First-principles data

Ba3Ga4Al4 [Immm] was studied in r2SCAN, where its electrons per atom (filled shells, Al 3p) equals 2.3 and its band centre from the Fermi level (filled shells, Al 3p) equals -2.60 eV.